crystal	system	functional	remark	result
polar orthorhombic (Pca21) HfO2 with Be on 3.12% of the cation sites and compensating vacancies on 1.56% of the O sites	(001) film at 0% biaxial strain, one quasi-random Hf31BeO63 cell	r2SCAN+rVV10	not checked against measurements	mean static k value at fixed strain 20.9; ε_zz^S (static, z along the film normal) 21.8; mean electronic dielectric constant 4.65; static dielectric constant along the long a axis at fixed strain 18.4; static relative permittivity ε_r along the b axis at constant strain 22.6; low-frequency dielectric constant along [001], the polar axis, at constant strain 21.8
polar orthorhombic (Pca21) Hf0.5Zr0.5O2 with Sc on 6.25% of the cation sites and Ta on 6.25% of the cation sites	stress-free, one quasi-random Hf14Zr14Sc2Ta2O64 cell	r2SCAN+rVV10	-	mean static k value at fixed strain 23.3; static dielectric constant along the long a axis at fixed strain 20.4; static relative permittivity ε_r along the b axis at constant strain 25.2; low-frequency dielectric constant along [001], the polar axis, at constant strain 24.1